We ran r2SCAN+rVV10 on a gain peak (mostly the C-H stretch of CH bonded to two O) in the infrared difference spectrum (after less before, reacting groups only, field normal to the surface, 20 cm-1 line width) of the step O-Ru(C5H5)* + HCOOH → O-Ru(O2CH)* + CpH (earlier: RuCp2 binds at O-H and loses Cp as CpH) on α-cristobalite SiO₂(101) with a single-silanol density of 4.9 nm⁻² (1.6 nm² surface cell) (remark: such values missed their lab check in r2SCAN+rVV10; the product may have lower forms) and found that its harmonic vibrational frequency is 3082 cm⁻¹.
When GaP (F-43m) with Se on 6.25% of the P sites (1.5×10²¹ cm⁻³) (periodic array of neutral dopants, at the undoped r2SCAN lattice, no spin-orbit coupling) is calculated with DFT (r2SCAN) (remark: not checked against measurements), the free-electron count per dopant is 1.
When an unsupported (100) film with a thickness of 0.2 nm, made of Nb₃Al [Pm3̄n] (thickness 1 atomic layer, Al/Nb-terminated on both sides, T = 300 K, transport along the less conducting of the in-plane <100> axes) is calculated with RPBE on rescaled r2SCAN geometries (remark: not checked against measurements; functionals differ widely on its moments), the ballistic-limit G/W is 1.93 G₀/nm, the area-normalized ballistic conductance is 0.761 ×10¹⁵ S/m², the area-normalized ballistic conductance relative to bulk is 0.792, the electrical conductivity normalized to the bulk value for the same constant relaxation time is 1.22 and the majority-spin ballistic conductance fraction G_maj/(G_maj + G_min) is 48 %.
We ran r2SCAN+rVV10 on rescaled rev-vdW-DF2 geometries on In substituting for one Ru atom at a depth of 2.3 Å in Ru(101̄1) (remark: the same calculation in rev-vdW-DF2 missed its lab check on pure metals) and found that its reaction energy of In-for-Ru substitution by InH₃ gas, with 3/2 H₂(g) and solid Ru as by-products is -0.82 eV and its impurity segregation energy, E(this site) − E(same site type 4.4 Å deep) is 0.30 eV.